Computed values

[PBEsol] Ba₂CPNBr₂ (space group No. 8) (remark: doubtful: the cell and its end members may not have kept one structure): energy of mixing from Ba2CN2Br2 and Ba2CP2Br2 in the C2/m structure = 26.43 meV/atom